DFT results

Within rev-vdW-DF2, HSbSe2 (C2/m, monoclinic) is found to have a lowest optical-branch frequency at the BZ center (negative for an imaginary mode) of 42.90 1/cm, an E_onset (α = 10 μm⁻¹) of 1.842 eV, a reflectivity at 589 nm of 46.64 %, a refractive index at a wavelength of 589 nm of 4.949, an imaginary part of the refractive index at 589 nm of 1.308 and a refractive index at a wavelength of 193 nm of 0.844.

Pt4RhNi3 (I4/mmm, tetragonal) was studied in SevenNet-l3i5 (machine-learned potential), where its lowest optical-branch frequency at the BZ center (negative for an imaginary mode) equals 55.10 1/cm.